{"formula": "rhombohedral In5Te2Se2S (11-20) surface", "sg": "R3m", "case": "6.2 Å thick layer", "xc": "DFT-HSE06", "theoretical bandgap [eV]": 0.00}
{"formula": "cubic V6IrNi", "sg": "Pm-3", "case": "copper replacing iridium, on 1 of 4 sublattice sites", "xc": "DFT-HSE06", "near-Fermi-level density of states (DOS, window half-width ≈ 0.4 eV) [states/eV per atom]": 0.759}
{"formula": "TiPdP", "case": "(001)-oriented slab, approximately 11 Å thick, indexed in the ordered unit cell, with V on the outermost Ti sites", "xc": "DFT-PBEsol", "workfunction [eV]": 4.34}
{"formula": "monoclinic MgCdZnS3", "sg": "Cm", "case": "gallium replacing cadmium, with 25% gallium", "xc": "DFT (LDA)", "theoretical max. energy gap near EF [eV]": 1.627, "theoretical E_gap (HOMO-LUMO) [eV]": 0.000}
{"formula": "YPt2Cu2", "sg": "I4/mmm", "case": "(100) surface, 3.7 Å film", "xc": "DFT-PBEsol", "remark": "doubtful", "near-Fermi-level density of states (DOS, window half-width ≈ 0.2 eV) [states/eV per atom]": 0.554}
{"formula": "monoclinic SrSeO3 (001) surface", "sg": "P21/m", "case": "6.2 Å thick layer", "xc": "DFT-HSE06", "theoretical minimum direct band gap [eV]": 5.667}
{"formula": "cubic Ta3Al2C", "sg": "P4132", "case": "chlorine replacing carbon, on 1 of 4 sublattice sites", "xc": "r2SCAN+rVV10+SOC", "substitution energy E_sub [eV]": 3.09}
{"formula": "rhombohedral KInSbH (11-20) surface", "sg": "R3m", "case": "13.6 Å thick layer", "xc": "DFT-HSE06", "electron affinity χ [eV]": 2.55}